Computed values

- CsNaIn2Br4 (P2/m): DD-PBE0 calculated lowest direct band-gap energy E_dir 3.624 eV
- Cd2O6SbY (R3, no. 146), +0.75% shear strain between [0001] and [11-20]: ωB97X calculated lowest direct band-gap energy E_dir 8.476 eV
- CaNa2SSnTe3 (Cm, no. 8): rSCAN calculated lowest direct band-gap energy E_dir 1.492 eV
- Ca2Ga3Y (P4/mmm, no. 123): DFT (PBEsol) E_f -0.52 eV/atom
- BrHIY (P63mc, no. 186), +1% uniaxial strain along [0001]: HSE06+D3 calculated lowest direct band-gap energy E_dir 4.282 eV, strain energy Es 0.055 meV atom⁻¹, longitudinal stress in uniaxial tension (+) or compression (−) 0.151 GPa
- NiLiZn5 (P4/mmm): PBEsol+DMFT largest screened d-shell local moment in the paramagnetic phase 0.042 μB, largest instantaneous d-electron local moment 0.861 μB, quasiparticle mass enhancement factor m*/mb 1.064
- NiO6Zn5 (C2/m, no. 12), +1.5% shear strain between [100] and [010]: DFT (r2SCAN) largest single-site spin moment (m_max) 1.659 μB, strain energy Es 0.546 meV atom⁻¹, shear component of the stress tensor 1.213 GPa
- Sn5STe4 (R-3m), on the lattice of Pb5STe4: hybrid DFT (HSE06) calculated energy gap 0.32 eV
- ordered NaInTe0.5Se1.5 (C2, no. 5): DFT (PBEsol) hole eff. mass (directional harmonic avg.) 0.443 m_e, Voigt–Reuss–Hill shear modulus 6.27 GPa, E_Hill 17.20 GPa, νH 0.371, polycrystalline longitudinal elastic wave velocity vl 2.695 km s⁻¹
- Al2PtRh (I-4m2, no. 119), on the lattice of PtNiAl2: DFT (r2SCAN) basal-plane ρλ 9.384 10⁻¹⁶ Ω m², ρλ figure of merit for c-axis transport 10.40 10⁻¹⁶ Ω m²
- CoO8S2Sr (C2/m, no. 12), on the lattice of BaCoS2O8: hybrid DFT (HSE06) (remark: without LO-TO splitting) highest optical phonon frequency at Γ 1235 cm⁻¹
- Ge2SiW3Zr3 (P-62m, no. 189): MACE-MPA-0 (machine-learned potential) E_f -0.53 eV/atom